Simulation summary

Formula  Symmetry  System  Functional  Result
Cs3Ta2As4O12Cl  No. 2  germanium incorporated on the arsenic sublattice (Ge_As)  the study of a defect (r2SCAN, against HSE06's band edges)  dopant formation energy ΔE_f at E_F = E_VBM + E_g/2 1.33 eV
BaYbS2  No. 166  -  r2SCAN+rVV10  formation energy per atom -2.4 eV per atom
Ti3TaC4  Pm-3m  -  r²SCAN  G 217 GPa; Young's modulus 520 GPa
rock-salt NaH  -  -  r2SCAN+rVV10, without spin-orbit coupling, averaged at 300 K, over all directions  average hole effective mass 1.56 m_e
HgMnTe3O12  P2  -  r²SCAN  cell volume per atom 14 Å³/atom
HfTi2TaNbC5  No. 8  -  r²SCAN  G 212 GPa; Young's modulus 510 GPa
Ca3TeO6 (11-3) surface  No. 14  -  r²SCAN  surface energy 1.3 J m-2
Y11MnGa20O48  No. 5  -  r2SCANh  cell volume per atom 11 Å³/atom
CsTi2Ir8Sb2  P4/mmm  -  r²SCAN  formation energy per atom -0.6 eV per atom
HgZn3O4  No. 5  -  r2SCAN+rVV10  formation energy per atom -1.3 eV per atom
Sc2As  No. 139  -  r²SCAN  volumetric mass density 4.57 g cm⁻³; signed distance to the hull of all other phases (positive above) 33 meV atom⁻¹; crystal binding energy relative to isolated atoms 4.72 eV per atom; N(E_F) 0.85 per eV per atom
ZnAl2P2S  No. 156  -  r²SCAN  magnetic moment per atom 0.0 μB/atom